{"compound": "RuPdSn8", "space_group": "No. 120", "method": "PBEsol", "average DOS within approximately ±0.4 eV of the Fermi level [states/eV per atom]": 0.448}
{"compound": "PbSn9", "space_group": "No. 5", "method": "PBEsol", "formation energy from the elements [eV atom⁻¹]": -0.01}